Simulation summary

| compound | case | method | remark | shortest Ru–Ru bond length [Å] | length of the longest ruthenium–ruthenium bond [Å] | surface–adsorbate Ru–C bond length [Å] | surface–adsorbate Ru–W bond length [Å] |
|---|---|---|---|---|---|---|---|
| bare Ru(0001) | surface Ru atom (bonded to 9 Ru, and to C and W of the adsorbate; level with the adsorbate-free surface's top heavy atom; one of 2 alike) beside reacted W(CO)6 (split into C5O5W (on Ru) and CO (on Ru)), coverage 0.99 per nm² | r²SCAN+rVV10 | other products may be lower | 2.58 | 2.75 | 2.06 | 2.64 |